At the r2SCAN meta-GGA level, an O atom (bonded to 1 In and 2 Ga; 2.32 Å from the defect) at an O vacancy (charge +2; the missing O was bonded to 2 In, 1 Ga and 1 Zn; nearest metals In at 2.3 Å, Zn at 2.4 Å, In at 2.4 Å, Ga at 2.7 Å and Zn at 3.2 Å) in amorphous InGaZnO4 (cooled at 3 K/ps) (remark: such values missed their lab check; a learned potential made the glass) shows a quadrupole coupling C_Q of ¹⁷O of 5.54 MHz and a field-gradient asymmetry η of 0.28.